DFT results

## (100) UCuPO surface [P4/nmm, no. 129], 5.6 Å thick layer
LDA+U results
net moment: 0.51 μB/atom

## ordered Ba1.5Ca0.5SrFeO6 [P-4, no. 81]
MS-PBEl results
remark: doubtful
net moment: 0.40 μB/atom

## Sc2Ni2Zn, (010) film, about 8 Å thick (on the ordered crystal's own axes), with Pt for the outermost Ni
PBEsol results
net moment: 0.00 μB/atom

## (10-11) CeAl2Ge2 surface [P-3m1, no. 164], 9.7 Å thick layer
PBEsol results
net moment: 0.20 μB/atom